First-principles data

With ωB97M-V//ωB97X-D3(BJ), we obtain for the vapor-phase elimination of atomic Cl from TaCl₄(OCH₂CF₃) to give TaCl₃(OCH₂CF₃) (remark: not checked against measurements) a BDE at 0 K of 3.77 eV.
Calculations on the gas-phase dissociation SiH2(OH)2 → SiH(OH)2 + H with CCSD(T)//ωB97X-D3(BJ) (remark: not checked against measurements) yield a BDE at 0 K of 4.05 eV.
Calculations on the gas-phase dissociation Al(allyl)Me2 → Al(allyl)Me + CH3 with ωB97M-V//ωB97X-D3(BJ) (remark: not checked against measurements) yield a BDE at 0 K of 3.51 eV.
Calculations on the gas-phase dissociation GaMe2(GeH3) → GaMe2 + GeH3 with ωB97M-V//ωB97X-D3(BJ) (remark: not checked against measurements) yield a BDE at 0 K of 2.85 eV.
With r2SCAN-D4//ωB97X-D3(BJ), we obtain for the vapor-phase elimination of atomic Cl from AlCl(OH₂) to give Al(OH₂) (remark: not checked against measurements; a structure keeps a stray imaginary mode) a BDE at 0 K of 5.12 eV.
Calculations on the gas-phase dissociation Rh(allyl)(CO) → Rh(allyl) + CO with CCSD(T)//ωB97X-D3(BJ) (remark: not checked against measurements) yield a BDE at 0 K of 1.93 eV.
With CCSD(T)//ωB97X-D3(BJ), we obtain for the vapor-phase elimination of atomic Br from CoBr(CO)₂ to give Co(CO)₂ (remark: not checked against measurements) a BDE at 0 K of 3.12 eV.
Calculations on the gas-phase dissociation CrF3 → CrF2 + F with r2SCAN-D4//ωB97X-D3(BJ) (remark: not checked against measurements) yield a BDE at 0 K of 4.86 eV.